{"formula": "B6NP5", "sg": "Pmm2, #25", "case": "+1.5% biaxial strain in the (001) plane", "xc": "PET-MAD-S 1.6 (machine-learned potential)", "energy relative to the unstrained cell [meV/atom]": 5.902, "mean in-plane stress, positive in tension [GPa]": 5.769}
{"formula": "tetragonal AgInSe2", "case": "+0.5% biaxial strain in the (110) plane", "xc": "DFT-r2SCAN", "energy relative to the unstrained cell [meV/atom]": 0.299, "mean in-plane stress, positive in tension [GPa]": 0.358}
{"formula": "epsilon-TiO", "case": "+0.75% biaxial strain in the (0001) plane", "xc": "PET-OMat-S (machine-learned potential)", "energy relative to the unstrained cell [meV/atom]": 1.663, "mean in-plane stress, positive in tension [GPa]": 3.334}
{"formula": "Ga5N2P2As", "sg": "Imm2", "case": "+2% uniaxial strain along [010], other dimensions held", "xc": "DFT-PBEsol", "energy relative to the unstrained cell [meV/atom]": 4.020, "uniaxial stress, positive in tension [GPa]": 3.857}
{"formula": "BeZn2Se2Te", "sg": "P3m1, #156", "case": "+2.25% biaxial strain in the (10-10) plane, other dimensions held", "xc": "PET-OMAD-S+D3(BJ) (machine-learned potential)", "energy relative to the unstrained cell [meV/atom]": 10.18, "mean in-plane stress, positive in tension [GPa]": 3.199}
{"formula": "Fr3KBr4", "sg": "Cmmm", "case": "+3% uniaxial strain along [010]", "xc": "DFT-r2SCAN", "energy relative to the unstrained cell [meV/atom]": 3.198, "uniaxial stress, positive in tension [GPa]": 0.712}
{"formula": "UReB3", "sg": "P63/mmc, #194", "case": "+2.4% biaxial strain in the (0001) plane", "xc": "SevenNet-l3i5 (machine-learned potential)", "energy relative to the unstrained cell [meV/atom]": 21.82, "mean in-plane stress, positive in tension [GPa]": 12.60}
{"formula": "AuCd-type MoPt", "case": "+0.5% uniaxial strain along [100]", "xc": "PET-MAD-S 1.6 (machine-learned potential)", "energy relative to the unstrained cell [meV/atom]": 0.520, "uniaxial stress, positive in tension [GPa]": 2.217}
{"formula": "K2SrCd2Te4", "sg": "C2/m, #12", "case": "-2.4% biaxial strain in the (010) plane, other dimensions held", "xc": "PET-OMat-S (machine-learned potential)", "energy relative to the unstrained cell [meV/atom]": 5.380, "mean in-plane stress, positive in tension [GPa]": -1.010}
{"formula": "rhombohedral graphite (C)", "case": "-1.2% uniaxial strain along [1-100]", "xc": "DFT (LDA)", "remark": "doubtful: the cells may differ in a second way, such as a distortion that only some of them made, so their differences needn't come from the stated change", "energy relative to the unstrained cell [meV/atom]": 4.069, "uniaxial stress, positive in tension [GPa]": -10.50}
{"formula": "TiNb5NiPt", "sg": "Pmm2, #25", "case": "+0.75% biaxial strain in the (100) plane", "xc": "MACE-MPA-0 (machine-learned potential)", "energy relative to the unstrained cell [meV/atom]": 2.094, "mean in-plane stress, positive in tension [GPa]": 2.626}
{"formula": "PbSnMgTe3", "sg": "Imm2, #44", "case": "+2% biaxial strain in the (100) plane", "xc": "DFT-r2SCAN", "energy relative to the unstrained cell [meV/atom]": 6.185, "mean in-plane stress, positive in tension [GPa]": 1.541}
{"formula": "Y2C3N6", "sg": "C2/m, #12", "case": "-2.4% biaxial strain in the (001) plane", "xc": "DFT-PBEsol", "energy relative to the unstrained cell [meV/atom]": 8.295, "mean in-plane stress, positive in tension [GPa]": -4.450}
{"formula": "Magnéli phase Ti9O17", "case": "+2% biaxial strain in the (010) plane, other dimensions held", "xc": "PET-OMat-S (machine-learned potential)", "energy relative to the unstrained cell [meV/atom]": 10.71, "mean in-plane stress, positive in tension [GPa]": 7.432}
{"formula": "Nb3W4Mo", "sg": "P4/mmm, #123", "case": "-3% uniaxial strain along [110]", "xc": "PET-OMat-S (machine-learned potential)", "energy relative to the unstrained cell [meV/atom]": 9.882, "uniaxial stress, positive in tension [GPa]": -6.403}
{"formula": "As5P", "case": "sheet, +0.75% biaxial strain in its plane", "xc": "MACE-MPA-0 (machine-learned potential)", "energy relative to the unstrained cell [meV/atom]": 0.981, "mean in-plane stress, positive in tension [N/m]": 0.493}